First-principles data

## AsCdGePSn (P1)
DFT (r2SCAN) results
E_f: -0.05 eV/atom